Simulation summary

CaCo4In6 in I-42m, (001) surface, 9.5 Å film; vdW-DF-C09 (remark: doubtful); spin polarisation near the Fermi level -36.19 %
Y8CoIn3 in P63mc, neutral O_{i} defect, 24-site supercell, all Δμ = 0 relative to the elemental phases; DFT-r2SCAN; defect formation energy -4.38 eV
Nb2ZnAl3 in P63/mmc, Li_{Zn} defect, 1 out of 6; DFT-PBEsol; substitution energy 0.14 eV
NiGa2O4 in I41/amd; DFT-r2SCAN; density of states within about 0.4 eV of the Fermi level 0.430 states/eV per atom; spin polarisation near the Fermi level -100 %; largest spin moment on one atom 1.637 μB
TaNbMnB4 in Imm2, (010) surface, 4.8 Å film; PBEsol+DMFT; calculated band gap 0.00 eV
TlHCl2 in P21/m; DFT-PBEsol; calculated smallest direct gap 3.423 eV
In2Ga2PSb3 in Cm; DFT-r2SCAN; calculated gap between filled and empty levels 0.000 eV
Y2V2O7 in C2/m, Cl_{O} defect (site 3 of 3), 1 out of 21; r²SCAN0; calculated gap between filled and empty levels 2.188 eV; net spin moment of the cell 7 μB; largest spin moment on one atom 1.456 μB
thortveitite-type In2Ge2O7 in C2/m, Pt substituting for In, 1 in 6; r²SCAN+rVV10; net spin moment of the cell 1 μB; largest spin moment on one atom 0.561 μB
NiBi2 in Pa-3, Pb_{Bi} defect, 1 out of 16; r²SCAN+SOC; density of states within about 0.4 eV of the Fermi level 0.558 states/eV per atom
BeY3CrS7 in P63, neutral v_{S} defect (site 3 of 3), 24-site supercell, all Δμ = 0 relative to the elemental phases; DFT-HSE06 (remark: not the ground state; doubtful: it includes the strain energy of another functional's geometry); defect formation energy 2.47 eV
SrHgO2 in R-3m, (11-20) face, 11.5 Å thick layer; vdW-DF-C09; electron affinity 1.87 eV
Ca2CuF8 in C2/m; DFT-HSE06; calculated band gap 1.17 eV
BaSrAgBi in F-43m, (110) face, 5.7 Å thick layer; DFT-HSE06 (remark: doubtful); calculated smallest direct gap 0.791 eV
K2AuBr4 in P4/mmm, neutral Br vacancy, 28-atom cell, from the pure elements; DFT-PBEsol; defect formation energy 1.19 eV
ScSbTe in I4/mmm, Cl_{Te} defect, 1 out of 10; DFT-r2SCAN (remark: doubtful); substitution energy -1.05 eV